Computed values

Compound, Symmetry, System, Functional, Remark, Result
Cd1 Te1, "F-43m, cubic", "Si_i migration, zinc-blende, q = +2", HSE, -, migration barrier (in all three dimensions) 0.77 eV
M'-YTaO4, -, "titanium replacing tantalum, at the chemical potential limit most favorable to the defect", r²SCAN with HSE06 band edges, further charges may be stable, formation energy with Fermi level in mid gap -0.15 eV
Al23 Ce4 Ni6 (20-1) surface, "C2/m, monoclinic", "Al-terminated, with Al and Al beneath and, on the other side, Al-terminated, with CeNi, Al and Ce beneath", r²SCAN, -, mean surface energy 1.55 J/m²; mean tensile surface stress averaged over directions 0.9 N/m
wurtzite AlN, -, carbon-magnesium pair (C_N–Mg_Al), HSE, C_N–Mg_Al(+4) can rearrange into a lower defect; C_N–Mg_Al(+4) may not be converged; C_N(+4) may not be converged, binding energy (positive if they attract) (C_N(+4) + Mg_Al(0) → C_N–Mg_Al(+4)) 2.98 eV
chalcopyrite AgAlSe2, -, selenium-on-aluminum antisite, r²SCAN with HSE06 band edges, -, zero phonon line (hole capture at charge -1) 1.22 eV; relaxation energy (hole capture at charge -1) 0.23 eV; mean phonon energy (hole capture at charge -1) 22 meV; classical barrier to nonradiative capture (hole capture at charge -1) 1.07 eV; emission peak if radiative (hole capture at charge -1) 0.99 eV; emission width at 300 K (hole capture at charge -1) 0.26 eV
Ba2Cu5F14, C2/c, "neutral Ba vacancy, Ba-rich", r²SCAN, -, unrelaxed formation energy 12.12 eV
B1 SrSe, -, neodymium replacing strontium, HSE, further charges may be stable; 4f levels left out, transition level above valence band (+1/0) 3.00 eV; transition level below conduction band (+1/0) 0.07 eV
Co4 Hf1 Sc3 (001) surface, "Pmmm, orthorhombic", "Sc-terminated, with Co beneath", r²SCAN, -, work function 4.05 eV